{"compound": "MoMn3O8", "space_group": "P2/m", "system": "under biaxial strain of -1% in the (001) plane", "method": "PBE", "longest distance from Mn to its first shell of neighbours [Å]": 1.967, "strain normal to the (001) plane [%]": 1.185}
{"compound": "Y4MnCuTi2O12", "space_group": "P-1", "system": "under biaxial strain of -3% in the (001) plane", "method": "PBE", "longest distance from Mn to its first shell of neighbours [Å]": 2.182, "strain normal to the (001) plane [%]": 3.394}
{"compound": "Mn", "space_group": "Fmmm", "system": "at 20 GPa", "method": "PBE", "longest distance from Mn to its first shell of neighbours [Å]": 2.756, "change in volume [%]": -8.480}
{"compound": "MnFePtCo", "space_group": "Pmmm", "system": "under biaxial strain of +1% in the (100) plane", "method": "PBEsol", "longest distance from Mn to its first shell of neighbours [Å]": 2.612}
{"compound": "monoclinic MnSb2S4", "space_group": "C2/m", "system": "under biaxial strain of +1.5% in the (001) plane", "method": "r2SCAN+rVV10", "longest distance from Mn to its first shell of neighbours [Å]": 2.663, "strain normal to the (001) plane [%]": -1.782}
{"compound": "MnPd2", "space_group": "Pnma", "system": "+1% biaxial strain in the (001) plane", "method": "PBEsol", "longest distance from Mn to its first shell of neighbours [Å]": 2.875, "strain normal to the (001) plane [%]": -0.716}
{"compound": "PrMnCo", "space_group": "Ima2", "system": "under biaxial strain of +2.4% in the (001) plane", "method": "PBE", "longest distance from Mn to its first shell of neighbours [Å]": 2.615, "strain normal to the (001) plane [%]": -3.990}
{"compound": "TaMnGe4", "space_group": "C2/m", "system": "[010] axis strained uniaxially by +2.4%", "method": "PBEsol", "longest distance from Mn to its first shell of neighbours [Å]": 2.826, "mean transverse strain [%]": -0.668}
{"compound": "MnCoPd2", "space_group": "Pmmm", "method": "PBE", "longest distance from Mn to its first shell of neighbours [Å]": 2.768}
{"compound": "SrMn2O4", "space_group": "C2/c", "system": "+1% uniaxial strain along [100]", "method": "PBE", "longest distance from Mn to its first shell of neighbours [Å]": 1.903, "mean transverse strain [%]": -0.364}
{"compound": "ReMn2Cu3Al6", "space_group": "C2/m", "system": "+3% uniaxial strain along [001]", "method": "PBE", "longest distance from Mn to its first shell of neighbours [Å]": 3.391, "mean transverse strain [%]": -0.894}
{"compound": "ScMnCo", "space_group": "Imma", "method": "PBEsol", "remark": "not the ground state", "longest distance from Mn to its first shell of neighbours [Å]": 2.426}